DFT results

At the DFT-r2SCAN level, an O atom (bonded to 1 In, 2 Ga and 1 Zn; 3.01 Å from the defect) at interstitial H (charge -1; as H on metal; nearest metals Ga at 1.5 Å, Ga at 2.5 Å, Ga at 2.6 Å, Zn at 3.2 Å and Ga at 3.4 Å) in InGaZnO4 in a low-density amorphous state at 5.53 g/cm³ (remark: not checked against measurements; a learned potential made the glass; usually not the lowest form at this charge; includes a lasting rearrangement of the glass; without the cell's charged background, about 0.2 eV higher per unit of positive charge; with the core hole its sign may differ) shows an initial-state O 1s binding-energy shift (relative to its element's mean in the defect-free film) of 0.68 eV and an initial-state O 1s binding-energy shift (relative to the same atom without the defect) of -0.29 eV.
According to DFT-r2SCAN, an O atom (bonded to 3 In and 1 Zn; 3.15 Å from the defect) at an O vacancy holding one H (charge -1; as H on metal; the missing O was bonded to 3 In and 1 Zn; nearest metals In at 2.0 Å, In at 2.1 Å, Zn at 2.3 Å, In at 2.5 Å and Zn at 3.3 Å) in a-InGaZnO (In:Ga:Zn = 2:1:1) (remark: not checked against measurements; a learned potential made the glass; it may ionize in a larger cell; metals trap two of the electrons, and in HSE06 such forms are almost never as stable as charge +1; includes a lasting rearrangement of the glass; without the cell's charged background, about 0.2 eV higher per unit of positive charge; with the core hole its sign may differ) has an initial-state O 1s binding-energy shift (relative to its element's mean in the defect-free film) of -0.11 eV and an initial-state O 1s binding-energy shift (relative to the same atom without the defect) of -0.02 eV.